Simulation summary

Li4GaAl3O8 in P1, triclinic
functional: an optimally tuned hybrid with spin-orbit coupling
theoretical band gap Eg: 8.15 eV

zirconium cobalt (ZrCo) in Cmcm, orthorhombic, (111) slab
functional: r2SCAN+rVV10
vacuum work function: 4.04 eV

TiFe2Ni8Ga4Ge in P4/mmm, (110) surface
functional: r²SCAN
surface energy per unit area: 1.54 J/m2

FeZr4Ru3Te4 in I-42m, tetragonal
functional: r2SCAN+rVV10
cell volume per atom: 20.0 A^3/atom

murashkoite (iron(III) phosphide)
functional: r²SCAN
ΔHf: -0.45 eV atom⁻¹
experimental value: formation enthalpy -29 kcal/mol, or -0.629 eV/atom (298 K)

Ta3VP4 in Pmm2, orthorhombic, (012) slab
functional: r²SCAN
surface energy per unit area: 2.45 J/m2

beryllium hydrogencarbonate (Be(HCO3)2) in C2221, orthorhombic
functional: HSE
theoretical band gap Eg: 7.93 eV

Bi2OTeS in P4/nmm, tetragonal
functional: r2SCAN+D4
net magnetic moment μ: 0.00 μ_B/atom